F-43m AlAs with [Si_Al] = 1.4×10²¹ cm⁻³ (6.25% of Al sites), neutral dopants in a periodic supercell, undoped r2SCAN lattice parameters, without SOC by HSE06 on r2SCAN geometries (remark: not checked against measurements) -> rigid-band Fermi level above the CBM of the pristine host at the same electron density 0.499 eV, D(EF) for rigid bands of the pure host at matched electron density 5e+21 per eV per cm³
gas-phase formation of Ge(OH)₄ and H₂ from GeH(OH)₃ and H₂O by protonolysis by transition-state theory with Eckart tunneling on ωB97M-V//ωB97X-D3(BJ) (remark: this method missed its lab check on rates) -> log₁₀ of the rate coefficient in cm³ molecule⁻¹ s⁻¹ at 100 °C in the high-pressure limit -35.2, log₁₀ of the rate coefficient in cm³ molecule⁻¹ s⁻¹ at 200 °C in the high-pressure limit -30.9, log₁₀ of the rate coefficient in cm³ molecule⁻¹ s⁻¹ at 300 °C in the high-pressure limit -28.0, log₁₀ of the rate coefficient in cm³ molecule⁻¹ s⁻¹ at 400 °C in the high-pressure limit -26.0
cubic diamond (C), (O_C + Sn_C) complex, charge -1, spin 1/2, about C1 symmetry, nucleus: C with 1 O at 1.30 Å and 3 C at 1.50 to 1.55 Å, 3.06 Å from the atom with the most spin by DFT-HSE06 -> ¹³C hyperfine A-tensor eigenvalue closest to zero 23.3 MHz, principal ¹³C hyperfine coupling constant of intermediate magnitude 23.6 MHz, ¹³C hyperfine principal value Azz (largest in magnitude) 39.4 MHz, core-polarization contribution to the ¹³C isotropic hyperfine coupling constant -4.87 MHz
Si at the Σ7 (321)[-111] symmetric tilt grain boundary in fcc Cu, substituting for Cu, 4.18 solute atoms per nm² by LAK + Landauer transport (remark: the same calculation in r2SCAN missed its lab check on pure metals' clean boundaries; may not be converged) -> segregation-induced change in GB specific resistance 0.202 fΩ m², AR 0.365 fΩ m², average electron reflection coefficient 29.4 %, areal Landauer conductance 0.8052 ×10¹⁵ S/m²
AlN, K_Al, spin-polarized, total moment 0 μB at charge state +2 and 1 μB at charge state +1 by DD-r2SCAN (remark: the spin is unsure; may be a broken-symmetry spin state) -> double donor level (2+/+) above Ev 1.18 eV, double donor level (2+/+) below Ec 5.47 eV
gas-phase reaction Sn(N(CH₃)₂)4 + Al(CH₃)₃ → Sn(N(CH₃)₂)3(CH₃) + Al(N(CH₃)₂)(CH₃)₂ by ωB97X-D3(BJ) -> reaction entropy ΔSr (298 K, 1 bar) 14.0 J/(mol K), ΔZPE of reaction 4.8 kJ/mol
W at the Σ3 (111)[1-10] symmetric tilt grain boundary in fcc Ir, one solute atom per 0.77 nm² by DFT-r2SCAN (remark: not checked against measurements) -> solute segregation energy at the fracture surface, lowest-energy site of both surfaces, relative to a substitutional site in bulk Ir (negative means attraction to the surface) -0.36 eV
MgF2(110), ligand transfer F* + Ga(NMe2)3 → NMe2* + GaF(NMe2)2, which hands NMe2 to a top Mg atom (originally bonded to 5 F), 1.58 nm² cell by r2SCAN+rVV10 (remark: not checked against measurements) -> ΔE_ads before reaction (negative if bound) -2.29 eV, overall reaction energy, separated reactants to separated products 1.76 eV, final-state energy before desorption, relative to the separated reactants -0.54 eV, reaction energy of the product desorption step 2.30 eV
MoSi₂ (I4/mmm, tetragonal), diffusion of interstitial Mg by DFT-r2SCAN -> magnetic moment of the magnesium atom in the minimum-energy configuration 0 μ_B, relaxation volume Ω_rel of the lowest-energy state 23.5 Å^3, shortest Mg-Si distance in the lowest-energy state 2.60 Å, shortest Mg-Mo distance in the lowest-energy state 2.67 Å
amorphous indium gallium zinc oxide with an atomic ratio of In:Ga:Zn = 2:1:1, O atom (bonded to 3 In; 3.59 Å from the defect) at two interstitial H from a split H2 (charge 0; as one H on metal and a hydroxyl; the metals nearest to either H are In at 1.7 Å, Zn at 2.5 Å, Ga at 2.6 Å, In at 2.6 Å and Ga at 3.0 Å) by HSE06 on r2SCAN geometries (remark: such values missed their lab check; a learned potential made the glass; the structure isn't a minimum in HSE06) -> C_Q (e²qQ/h) of ¹⁷O 5.04 MHz
monoclinic HfO2 (P21/c), Nb on Hf's site next to interstitial N, in its lowest form at each charge by DFT-r2SCAN (remark: the pair may not be bound; not checked against measurements) -> triple donor level (3+/2+) above Ev 0.80 eV, pressure derivative of the (+3/+2) level position above the valence-band maximum -6 meV/GPa, d(EC − ET)/dp, +3/+2 level 11 meV/GPa
amorphous SiO₂ with a free OH surface concentration of 1.4 × 10¹⁴ cm⁻², one impact of a neutral 50 eV Ar atom, incident at 55° from the normal, on a line that passes 1.36 Å from O 3.6 Å below the top and 1.60 Å from O 4.2 Å below the top, slab at 0 K by RPBE on r2SCAN geometries (remark: not checked against measurements; a longer run might end differently; one trajectory, not a mean; a learned potential made the glass) -> long-term energy change, relaxed Ar-bearing slab and sputtered species at rest, relative to the intact slab plus the free Ar projectile 4.54 eV
the reaction HCHO* → CH2* + O* on Al/Cu-terminated η2-CuAl(001) (axes b < c < a) by RPBE//rev-vdW-DF2 (remark: not checked against measurements) -> ΔEr (each adsorbed species calculated separately) -0.71 eV
YCoSi₂ (Cmcm, orthorhombic), (011) single crystal, transport along [100], fully diffuse surface scattering (p = 0) by r2SCAN + a Boltzmann size-effect model (remark: not checked against measurements; its bulk resistivity comes from a calculation that missed its lab check) -> electrical resistivity as a 5 nm thin film at 295 K 34.5 μΩ cm, electrical resistivity as a 10 nm thin film at 295 K 27.1 μΩ cm, electrical resistivity as a 20 nm thin film at 295 K 23.4 μΩ cm
amorphous indium gallium zinc oxide with an atomic ratio of In:Ga:Zn = 1:1:2, O atom (of a hydroxyl; neighbours Ga at 1.90 Å (which has 4 O), Zn at 2.07 Å (5 O); H at 0.978 Å; 0.98 Å from the defect) at interstitial H (charge +1; as a hydroxyl; nearest metals Ga at 2.4 Å, Zn at 2.6 Å, Zn at 2.8 Å, Ga at 2.8 Å and In at 3.0 Å), broadening = 1 eV, energy calibrated to expt. ZnO peak by r2SCAN with half a core hole (remark: such values missed their lab check; a learned potential made the glass) -> O K-edge absorption onset at a cross section of 0.25 Mb 534.34 eV, O K-edge XAS intensity-weighted average energy (IWAE, 528–548 eV) 539.81 eV, O K-edge NEXAFS peak energy (sole peak) 538.8 eV
alpha-Al₂O₃, (C_Al + C_O) complex, most stable geometry for each charge state by DFT-HSE06 (remark: not checked against measurements) -> transition level (−/3−) above Ev 5.74 eV, pressure derivative of the (-1/-3) level position above the valence-band maximum 37 meV/GPa, d(EC − ET)/dp, -1/-3 level 14 meV/GPa
breaking of the Sn-O bond in a cluster model of SnO₂, Sn(OH)₃-OSn(OH)₃, on reaction with HF₂⁻ in the aqueous phase, extra explicit waters: 2, etchant: 1 M, path: new group binds to the metal first by r2SCAN-D4/SMD//B3LYP-D4 (remark: this method missed its lab check; the change with temperature is unreliable; the metal has fewer neighbors than in many solids, so may react far more easily than its film; the metal may hold too few waters; ωB97M-V's barriers on metals are below measured ones; forms with a further bridge, which can be much lower, were left out) -> log10 of the Eyring rate constant per bond (s⁻¹) at 80 °C and 1 M etchant 4.4
indium zinc oxide (amorphous, 5 In per 1 Zn), In atom (neighbours O at 2.09, 2.15, 2.15, 2.19, 2.20 and 2.22 Å; nearest metal In at 3.07 Å; 2.77 Å from the defect) at interstitial H (charge +1; as a hydroxyl; nearest metals In at 2.6 Å, In at 2.6 Å, In at 2.6 Å, In at 2.8 Å and Zn at 2.8 Å) by HSE06 ΔSCF on r2SCAN geometries (remark: not checked against measurements; a learned potential made the glass; includes a lasting rearrangement of the glass; without the cell's charged background, about 0.2 eV higher per unit of positive charge) -> indium 3d core-level binding energy minus its mean value in the film without defects -0.37 eV
zinc-blende SiC, Mnᵢ, defect conc. 1E20/cm3, q = +2, 5 unpaired e⁻, excl. free-carrier scattering by HSE06 (partly with r2SCAN force constants) + T-matrix and Boltzmann transport (remark: the same calculation in r2SCAN missed its lab check on dopants that give free carriers; the defect's scattering is probably a little low; leaves out scattering by the defect's spin or reorientation; may not be converged in the phonon mesh) -> phonon thermal conductivity at 300 K including only the defect's force-constant perturbation and not its mass 325 W/(m K)
gaseous SeF, name: selenium monofluoride by G0W0@ωB97X-D3(BJ)//ωB97X-D3(BJ) (remark: not checked against measurements) -> binding energy of occupied level 1 counted down from the HOMO, degenerate levels counted once 9.7 eV, binding energy of occupied level 2 counted down from the HOMO, degenerate levels counted once 10.1 eV, binding energy of occupied level 3 counted down from the HOMO, degenerate levels counted once 11.2 eV, binding energy of occupied level 4 counted down from the HOMO, degenerate levels counted once 15.5 eV, binding energy of occupied level 5 counted down from the HOMO, degenerate levels counted once 16.0 eV, binding energy of occupied level 6 counted down from the HOMO, degenerate levels counted once 16.1 eV
Al(CH₃CH(CH₃)O)(CH₃)₂ + CH₃OH → Al(CH₃CH(CH₃)O)(CH₃O)(CH₃) + CH₄ (gas phase) by ωB97M-V//ωB97X-D3(BJ) -> Eckart tunneling correction factor for the highest transition state at 100 °C 1, Eckart tunneling correction factor for the highest transition state at 200 °C 1, Eckart tunneling correction factor for the highest transition state at 300 °C 1, Eckart tunneling correction factor for the highest transition state at 400 °C 1
Mo (Im3̄m, cubic), Si_Mo-N_i pair, cell with 108 lattice sites, defect–defect distance 3.53 Å, 2 bridging host atoms, N 6-fold coordinated to Mo by DFT-r2SCAN (remark: not checked against measurements; the interaction reaches far, so further shells and periodic images may matter) -> binding energy (positive for attraction) 0.105 eV
amorphous indium gallium zinc oxide with an atomic ratio of In:Ga:Zn = 3:2:1, O atom (bonded to 3 In and 1 Ga; 3.09 Å from the defect) (the lower in coupling of 2 such) at interstitial H (charge +1; as a hydroxyl; nearest metals Ga at 2.4 Å, In at 2.6 Å, Ga at 2.7 Å, Ga at 3.1 Å and Ga at 3.2 Å) by LAK on r2SCAN geometries (remark: such values missed their lab check; a learned potential made the glass; includes a lasting rearrangement of the glass) -> C_Q (e²qQ/h) of ¹⁷O -0.96 MHz
CH₃O(ads) on RuAl(110), mixed Al–Ru termination, surface cell area 1.01 nm² by rev-vdW-DF2 -> work function for an areal density of 5.9 adsorbates per nm² 2.76 eV, mean atoms-in-molecules (Bader) net charge per adsorbate at 5.9 per square nanometre -0.86 e, work function for an areal density of 7.9 adsorbates per nm² 2.35 eV, mean atoms-in-molecules (Bader) net charge per adsorbate at 7.9 per square nanometre -0.85 e, work function for an areal density of 8.9 adsorbates per nm² 2.53 eV, mean atoms-in-molecules (Bader) net charge per adsorbate at 8.9 per square nanometre -0.81 e
zircon-type HfSiO₄, Ruᵢ, most stable configuration on the diffusion path by DFT-PBEsol (remark: the supercell may bias an open shell's anisotropy; not checked against measurements) -> minimum principal component of the elastic dipole tensor, charge state +2, Fermi level at the valence band maximum (positive for expansion) 7.6 eV, second-largest principal value of the elastic dipole tensor Pij at q = +2 with the Fermi level at the valence band edge (positive sign for expansion) 10.2 eV, maximum principal elastic dipole, charge +2, EF − E_VBM = 0 (positive for expansion) 19.4 eV
wurtzite AlN with 16.7% Ca and 16.7% Si on the cation sublattice, biaxially strained (-2%) (0001) film, single Al₃₂Ca₈Si₈N₄₈ SQS, coherent polarization reversal through the layered hexagonal phase by HSE06 on r2SCAN+rVV10 geometries -> computed band gap Eg (at the transition state) 2.41 eV
Ni_i in amorphous Y₂Si₂O₇, net charge +2, mean of per-cell minimum-energy sites by DFT-r2SCAN (remark: this method missed its lab check; a learned potential made the glass) -> shortest Ni–X distance (X = any atom) 1.98 Å
polar orthorhombic (Pca21) Hf0.5Zr0.5O2 with Zn on 6.25% of the cation sites and W on 6.25% of the cation sites, stress-free, one quasi-random Hf14Zr14Zn2W2O64 cell by DFT-PBEsol -> direction-averaged clamped-strain static permittivity 25.7, static dielectric tensor component ε11 at fixed strain, with 1 along the long axis a 22.4, ε22(0), electronic plus ionic, at fixed strain 28.6, κ along the polar axis c (static, fixed strain) 26.2
F-terminated Si(100)-(2×1) (one F per dimer atom), N atom (bonded to 3 Si of the surface) of reacted NF3 (split into N (on Si) and 3 × F (on Si)), coverage = 0.85/nm2 by PBEsol ΔSCF on r2SCAN+rVV10 geometries (remark: other products may be lower) -> N 1s binding energy (referenced to the vacuum level of the adsorbate-free surface, calibrated to one measured line) 404.05 eV
rutile SnO₂ (P4₂/mnm, tetragonal), Au_Sn, spin-polarized, total moment 1 μB at charge state 0 and 2 μB at charge state -1 by DFT-r2SCAN (remark: the spin is unsure; one charge would lose its carrier to a band; from an extrapolated curve; such values missed their lab check) -> relaxation energy in charge state -1, from the equilibrium geometry of charge state 0 0.91 eV, Huang–Rhys factor in charge state -1, starting from the geometry of charge state 0 18
Sb at an W site in a-WSi₂, unweighted average over sites by PBEsol on r2SCAN geometries (remark: not checked against measurements; a learned potential made the glass; sites were chosen for an easy hop of the host's atom) -> vacancy-mediated migration barrier into an adjacent W vacancy 0.80 eV
Ti(N(CH₃)₂)4/SiHCl₃/H₂ thermal ALD of TiSi on the Si-terminated TiSi(210) surface (axes b < c < a), doses: 10 Pa for 2 s then 100 Pa for 10 s then 100 Pa for 10 s, with 5 s purges by a mean-field microkinetic model on r2SCAN+rVV10//rev-vdW-DF2 (worse than guessing on published processes) (remark: this model missed its lab check; growth from the precursor alone may be false; the model has no sink for the precursor's carbon, so any that stays limits growth; some by-products' volatility is assumed; saturation is unsure, as dense layers rebuild the surface; self-limited growth, with solid TiN favoured; the precursor alone deposits more if its residues can form a compound) -> net Si growth per cycle at 300 °C 3.3 atoms/nm², net Ti growth per cycle at 300 °C 3.3 atoms/nm²